Simulation summary

A sheet of Bi4TeS5 was studied in PBE+D3(BJ), where its electron affinity (EA) equals 5.29 eV.
the Ga3PAs2 (100) surface (space group I-4m2) (7.9 Å thick layer) was studied in HSE06@PBE, where its electron affinity (EA) equals 3.76 eV.